Calculations on an intermediate complex in the ligand exchange WCl<sub>5</sub> + AlH<sub>3</sub> → WHCl<sub>4</sub> + AlH<sub>2</sub>Cl in the gas phase (doublet, with both the old and the new bonds, off the path) with ωB97X-V yield a W-Al distance (additional bond between the two reactants) of 3.02 Å, a W-Al Mayer bond order (additional bond between the two reactants) of 0.20, a total Hirshfeld charge on the first reactant's atoms of 0.04 e and a net spin population on the first reactant's atoms of 0.98.